| compound | space group | method | result |
|---|---|---|---|
| CsV2AsO8 | P-3 | DFT (r2SCAN) | quadrupole coupling size (V) 2.08 MHz; highest NQR line (V) 0.445 MHz; field gradient Vzz (As) 0.194 ×10²¹ V/m²; field gradient's asymmetry (As) 0.00; quadrupole coupling size (As) 1.46 MHz; highest NQR line (As) 0.728 MHz |
| Sr-In compound SrIn4 | C2/m | DFT (r2SCAN) | mean Bader charge (Sr) 1.37 e; mean Bader charge (In) -0.34 e |
| zinc indium telluride ZnIn2Te4 | I-42m | r2SCAN+rVV10 | energy of formation -0.47 eV/atom |
| strontium tin antimonide Sr3Sn4Sb | I4/mcm | DFT (r2SCAN) | resistivity times mean free path along worst axis 44.3 ×10⁻¹⁶ Ω m² |
| K2Na2Eu4Ta2O13 | C2/c | DFT (r2SCAN) | bulk modulus 90 GPa |
| Ho-Pd-Bi compound HoPdBi | F-43m | DFT (r2SCAN) | bulk modulus 90 GPa |
| Y-Ru-Sn compound Y2RuSn2 | Ibam | DFT (r2SCAN) | energy of formation -0.61 eV/atom |
| calcium platinum germanide Ca3Pt8Ge | R3m | DFT (r2SCAN) | calculated band gap 0.00 eV |
| titanium ruthenium germanide Ti2Ru3Ge | Cmmm | DFT (r2SCAN) | nearest neighbours (Ti–Ru) 2.61 Å; nearest neighbours (Ru–Ge) 2.63 Å |
| zinc nickel oxide ZnNi3O7 | R-3 | hybrid DFT (HSE06) | calculated least direct gap 2.71 eV; calculated band gap with spin-orbit coupling 2.67 eV |
| lanthanum indium selenide LaInSe2 | R-3m | hybrid DFT (HSE06) | calculated band gap 1.43 eV |
| NiV2O4(SeO3)2 | P-1 | r2SCAN+U | largest spin moment within a sphere 1.70 μB |
| C2H20CdN6O12S2 | P-1 | r2SCAN+rVV10 | electron mass (at 12° from the normal to the ac plane) 0.60 m_e; electron mass (at 16° from a) 0.66 m_e; electron mass (at 16° from the normal to the ab plane) 1.1 m_e |
| Rb3Gd(BO3)2 | P-3m1 | DFT (r2SCAN) | energy above hull 0.0 meV/atom; cohesive energy 5.60 eV/atom; density 4.49 g/cm³ |
| Gd4NiO4Se4 | C2/m | DFT (r2SCAN) | mean Bader charge (Gd) 2.04 e; mean Bader charge (Ni) 0.94 e; mean Bader charge (O) -1.35 e; mean Bader charge (Se) -0.93 e |
| Mg2SnSiP4 | I-4 | DFT (r2SCAN) | mean Bader charge (Mg) 1.62 e; mean Bader charge (Sn) 1.03 e; mean Bader charge (Si) 2.14 e; mean Bader charge (P) -1.60 e |